RbCO₃ (space group R3̄c, No. 167) ((112̄0) in-plane biaxial strain of -3.6%) was studied in r2SCAN (remark: doubtful: the average over energy may be far from the value at the Fermi level itself, and can even change the other way), where its D(E) averaged from about 0.2 eV below to about 0.2 eV above EF equals 1.100 states/eV per atom.